Computed values

We ran r2SCAN+D3(BJ) on Al2 Ga6 S3 Se5 [P3m1] (+3% (0001) biaxial strain, out-of-plane dimension fixed) (remark: doubtful) and found that its effective mass of electrons is 0.62 m₀.

We ran LDA on Mg1 Pb3 Sn1 Te5 [R3m] (-3% [11$\bar{2}$0] uniaxial strain) and found that its effective mass of electrons is 0.20 m₀.

We ran r2SCAN+rVV10 on Mg1 O6 Si2 Sn1 [R$\bar{3}$] (ordered R3 structure with 75% unlike-atom pairs) and found that its effective mass of electrons is 1.14 m₀.

We ran HSE06+D3(BJ) on Cl2 F3 I1 Si1 [Cmce] (at 1 GPa) and found that its effective mass of electrons is 1.35 m₀.

When PbHfO3 [Ima2] is calculated with HSE06, the effective mass of electrons is 0.41 m₀.

We ran LAK on post-perovskite MgGeO$_{3}$ [Cmcm] (+1% (001) biaxial strain, out-of-plane dimension fixed) and found that its effective mass of electrons is 0.30 m₀.

We ran GLLB-SC on Pb1 S1 Se3 Zn3 [Pmm2] (uniaxial ε_[010] = +1.5%, ε$_{⊥}$ = 0) and found that its effective mass of electrons is 0.31 m₀.

We ran LDA on rhombohedral S (at 1 GPa) (remark: doubtful) and found that its effective mass of electrons is 3.02 m₀.

When Cl1 I1 Sn1 [Pnma] is calculated with r2SCAN+rVV10, the effective mass of electrons is 0.47 m₀.

We ran HSE06 on Al2 N4 Sn1 Zn1 [Pm] (constrained to the Sc$_{2}$ZnSnN$_{4}$ lattice) and found that its effective mass of electrons is 0.17 m₀.

When Ag4 Cl5 Cu1 [R3m] is calculated with vdW-DF-C09, the effective mass of electrons is 0.28 m₀.

When Cd1 Mg1 Se3 Zn1 [P6$_{3}$mc] is calculated with GLLB-SC, the effective mass of electrons is 0.14 m₀.

When Al5 As3 Ga2 P4 [R3m] is calculated with MGGAC, the effective mass of electrons is 0.35 m₀.

When Ir5 P5 Ta4 [I$\bar{4}$] (at 4 GPa) is calculated with PBEsol (remark: doubtful), the effective mass of electrons is 0.49 m₀.

When Li2 Mg1 S4 Sn1 [P$\bar{4}$2m] is calculated with PBEsol (remark: doubtful), the effective mass of electrons is 0.28 m₀.

We ran r²SCAN on Hg2Zn2Se3Te [C2] and found that its effective mass of electrons is 0.04 m₀.